Simulation summary

## α-cristobalite SiO$_{2}$(101) with a surface F concentration of 4.9 × 10¹⁴ atoms/cm², etch step (*O)2SiF2 + HF(g) → (*O)SiF3 + *OH (HF breaking the Si-O back bond; once the site has reacted with 1 HF), A$_{cell}$ = 1.63 nm²
r2SCAN+rVV10 results
remark: not checked against measurements
adsorption energy before reaction (negative if bound): -0.27 eV
reaction energy (from the separated reactants to the product): -0.28 eV
reaction energy (from the separated reactants to the product, at the best site found): -0.52 eV

## AlN(10$\bar{1}$0) (clean surface), etch step *NH + HCl(g) → Cl (on 1 Al) + *NH-H (HCl splitting its H-Cl bond; once the site has reacted with 1 HCl), A$_{cell}$ = 0.93 nm²
HSE06-D3(BJ)//r2SCAN+rVV10 results
remark: not checked against measurements
adsorption energy before reaction (negative if bound): -0.63 eV
reaction energy (from the separated reactants to the product): -2.37 eV

## (0001) facet of LaF$_{3}$, ligand transfer F* + Hhfac → hfac* + HF, which hands hfac to a top La atom (originally bonded to 9 F), 1.33 nm² slab cell
rev-vdW-DF2//r2SCAN+rVV10 results
remark: not checked against measurements
adsorption energy before reaction (negative if bound): -0.89 eV
reaction energy (from the separated reactants to the separated products): -0.19 eV
reaction energy (from the separated reactants to the adsorbed products, before desorption): -0.13 eV

## α-AlF$_{3}$(01$\bar{1}$2) plus one AlF$_{3}$ unit, ligand transfer F* + TiCl4 → Cl* + TiFCl3, which hands Cl to the added Al atom (originally bonded to 5 F), 1.92 nm² slab cell
HSE06-D3(BJ)//r2SCAN+rVV10 results
remark: not checked against measurements
adsorption energy before reaction (negative if bound): -1.55 eV
reaction energy (from the separated reactants to the separated products): 0.08 eV
reaction energy (from the separated reactants to the adsorbed products, before desorption): -1.64 eV
desorption energy of the gaseous product: 1.72 eV

## H-precovered 4H-SiC(0001) surface with bilayer steps, bare only where the reaction needs open sites, reaction C3H8(g) → CH(CH3)2* + H* (dissociative adsorption; CH(CH3)2 goes to the Si atom and H to the C atom) at an atom of a step's edge and the lower terrace's nearest (bare C and bare Si), in-plane supercell area 2.62 nm²
HSE06-D3(BJ)//r2SCAN+rVV10 results
remark: not checked against measurements
adsorption energy before reaction (negative if bound): -0.40 eV
reaction energy (from the separated reactants to the product): -2.64 eV

## monolayer MoS2, with one top S in 16 missing, etch step CHF3(g) → CHF2 (on 1 S) + F (on 2 Mo) (CHF3 breaking its C-F bond), 1.40 nm² slab cell
RPBE//r2SCAN+rVV10 results
remark: not checked against measurements
adsorption energy before reaction (negative if bound): 0.12 eV
reaction energy (from the separated reactants to the product): 2.02 eV

## hydroxyl-terminated α-Al$_{2}$O$_{3}$(0001), 15.3 bridging OH per nm², reaction O-AlMe(OiPr)* + H2O → O-Al(OH)(OiPr)* + CH4 (co-reactant's ligand exchange; following O-H* + AlMe2(OiPr) → O-AlMe(OiPr)* + CH4; the grafted Al is bonded to one O and one OH of the surface), in-plane supercell area 1.37 nm²
r2SCAN+rVV10 results
remark: not checked against measurements
adsorption energy before reaction (negative if bound): -0.84 eV
reaction energy (from the separated reactants to the separated products): -1.58 eV
reaction energy (from the separated reactants to the adsorbed products, before desorption): -1.81 eV
desorption energy of the gaseous product: 0.24 eV

## Si(100)(2×1)-Cl, one Cl atop each dimer atom, etch step (*Si)2(*SiCl)GeCl + Cl2(g) → (*Si)(*SiCl)GeCl2 + *SiCl (Cl2 breaking the Ge-Si back bond; Ge in place of the reacting Si atom), 1.18 nm² slab cell
RPBE//r2SCAN+rVV10 results
remark: not checked against measurements
adsorption energy before reaction (negative if bound): 0.11 eV
reaction energy (from the separated reactants to the product): 0.13 eV

## otherwise H-covered Si0.5Ge0.5(001)-2×1, strained to the lattice of Si (−2.0%), reaction Ge2H6(g) → GeH3* + GeH3* (dissociative adsorption; GeH3 goes to the Si atom and GeH3 to the Ge atom) at the two atoms of one dimer (bare Si and bare Ge), 2.36 nm² cell
HSE06-D3(BJ)//r2SCAN+rVV10 results
remark: not checked against measurements; one random arrangement of the alloy
adsorption energy before reaction (negative if bound): -0.83 eV
reaction energy (from the separated reactants to the product, at the best site found): -2.58 eV

## otherwise H-passivated C(111) diamond surface, reaction C2H2(g) → C2H2* (addition to dangling bonds; one C atom bonds to the bare site) at a bare C atom, H on an adjacent C, 0.88 nm² surface cell
RPBE//r2SCAN+rVV10 results
remark: not checked against measurements
adsorption energy before reaction (negative if bound): 0.04 eV
reaction energy (from the separated reactants to the product): -0.21 eV

## TiO$_{2}$ termination of the clean tetragonal SrTiO$_{3}$(001) surface, etch step CF4(g) → CF2 (on 1 O) + 2 F (each on 1 Ti) (CF4 breaking its C-F bond), 1.21 nm² slab cell
HSE06-D3(BJ)//r2SCAN+rVV10 results
remark: not checked against measurements
adsorption energy before reaction (negative if bound): -0.26 eV
reaction energy (from the separated reactants to the product): -2.02 eV

## hydroxylated β-Ga2O3(010), with 5.8 terminal OH and 5.8 bridging OH per nm², reaction OH* + CF3COOH → O2CCF3* + H2O (surface group's replacement), 1.37 nm² cell
HSE06-D3(BJ)//r2SCAN+rVV10 results
remark: not checked against measurements
adsorption energy before reaction (negative if bound): -1.02 eV
reaction energy (from the separated reactants to the separated products): -0.53 eV
reaction energy (from the separated reactants to the separated products, at the best site found): -0.61 eV
reaction energy (from the separated reactants to the adsorbed products, before desorption): -1.32 eV
desorption energy of the gaseous product: 0.79 eV